First-principles data

La4S2TeSeH4 in C2/m (+0.8% biaxial strain in the (001) plane) was studied in PBEsol, where its average volume per atom equals 19.1 Å^3/atom.
Within r2SCAN, LaAsO3 in R3m is found to have a lowest Γ-point phonon frequency excluding acoustic modes (imaginary reported as negative) of 119.4 cm-1, an average ε∞ of 3.243, a directionally averaged long-wavelength refractive index of 1.801 and a birefringence Δn (ne − no) of -0.079.